| Crystal | System | Theory | Remark | Result |
|---|---|---|---|---|
| atomic Si on the Mo(111) surface | 1.9 Si atoms/nm², most stable site | rev-vdW-DF2 | - | lowest of the three vibrational frequencies of Si (host atoms fixed) 179 1/cm; Si vibrational frequency (second highest of three modes, frozen lattice) 182 1/cm; largest of the three silicon vibration frequencies in the rigid-lattice approximation 289 1/cm |
| atomic silicon adsorbed on the Al–Co-terminated (110) surface of CoAl | lowest-energy site at a coverage of 1.5 Si/nm² | rev-vdW-DF2 | metastable, as a structure with a displaced host atom lies lower | lowest of the three vibrational frequencies of Si (host atoms fixed) 174 1/cm; Si vibrational frequency (second highest of three modes, frozen lattice) 219 1/cm; largest of the three silicon vibration frequencies in the rigid-lattice approximation 314 1/cm |
| adsorbed Si atom on RuAl(100) with Al termination | lowest-energy site at a coverage of 1.4 Si/nm² | rev-vdW-DF2 | - | lowest of the three vibrational frequencies of Si (host atoms fixed) 205 1/cm; Si vibrational frequency (second highest of three modes, frozen lattice) 206 1/cm; largest of the three silicon vibration frequencies in the rigid-lattice approximation 246 1/cm |
| the transition state for diffusion of Si into the Ta(110) surface | 1.6 Si atoms/nm², between its most stable site on the surface and that 2.15 to 4.3 Å deep | rev-vdW-DF2 | the saddle leads to a state with a displaced host atom | smaller of the two silicon normal-mode frequencies transverse to the reaction path with the host immobilized 402 1/cm; higher of the two Si vibrational frequencies perpendicular to the path (host atoms fixed) 534 1/cm |